| crystal | case | functional | remark | Q_Bader of C (ground state) [e] | Bader charge of C with the core hole (hole charge included) [e] | change in adsorbate Bader electron population from the ground state to the core-hole state (overestimates electron transfer) |
|---|---|---|---|---|---|---|
| α-quartz SiO2(0001) with a geminal silanol surface concentration of 9.7 × 10¹⁴ cm⁻² | C atom (in C3H10N, which has no bond to the surface; bonded to 3 H and C) of reacted HNEtMe (turned into C3H10N (with H from the slab, with no bond to the surface)), coverage = 0.70/nm2 | r2SCAN on r2SCAN+rVV10 geometries | other products may be lower | 0.07 | -1.11 | 0.06 |